DFT results

PBE run on Ba2TiSnO6 (Pmm2), at 9 GPa (remark: doubtful) finished: effective mass of electrons = 0.56 mₑ
PBE run on HgTlPt2Mg2Si2 (P3m1, trigonal), +0.8% (0001) biaxial strain finished: cell volume per atom = 21.0 Å3/atom
PBE run on ordered AlSb0.75P0.25 (P-43m, cubic), P-42m-ordered (remark: doubtful: it includes the strain energy of another functional's geometry) finished: relative energy vs. P-43m ordering = -0.014 meV per atom
PBEsol run on TaPb2BiO6 (Pmm2, orthorhombic) finished: cell volume per atom = 16.7 Å3/atom